First-principles data

Formula & Symmetry & Theory & Remark & Alloy formation enthalpy from the P-1 parent compounds BiTaO4 and InTaO4 [meV atom⁻¹] \\
\hline
In3BiTa4O16 & P1 & r2SCAN+D3(BJ)-ATM & doubtful: it includes the strain energy of another functional's geometry & 17.48 \\
Ta2BiInO8 & P-1, triclinic & GGA-PBEsol & doubtful: the cell and its end members may not have kept one structure & 3.261 \\